Simulation summary

Crystal; Symmetry; Case; Theory; Remark; Result
α-quartz SiO2; P3221; Ga on Si's site next to N on O's site, charge 0, spin 1, about C1 symmetry, nucleus: O with 1 Si at 1.59 Å and 1 Ga at 1.77 Å, 2.8 Å from the atom with the most spin; r²SCAN on HSE06 geometries; in a test radical the isotropic part was over 25% off the all-electron value; "¹⁷O A_iso -8.25 MHz; anisotropic part b of the ¹⁷O hyperfine interaction (A∥ = a_iso + 2b) -5.15 MHz"
corundum (alumina); -; complex formed by an Al vacancy and a C substitutional on Al, charge 0, spin 1, about C1 symmetry, nucleus: O with 3 Al at 1.87 to 1.94 Å, 5.09 Å from the atom with the most spin; r²SCAN on HSE06 geometries; "the ground state is unsure; in a test radical the isotropic part was over 25% off the all-electron value"; "¹⁷O A_iso -43.8 MHz; anisotropic part b of the ¹⁷O hyperfine interaction (A∥ = a_iso + 2b) -53.2 MHz"
monoclinic HfO2; P21/c; interstitial Fe, charge +3, spin 3/2, about Ci symmetry, nucleus: O with 1 Fe at 1.84 Å and 3 Hf at 2.17 to 2.23 Å, 1.84 Å from the atom with the most spin, mean of 2 alike; DD-PBE0 on HSE06 geometries; -; "¹⁷O A_iso -1.84 MHz; anisotropic part b of the ¹⁷O hyperfine interaction (A∥ = a_iso + 2b) 2.62 MHz; ¹⁷O quadrupole coupling constant -4.03 MHz; atomic spin population (Voronoi partitioning) 0.008 electrons"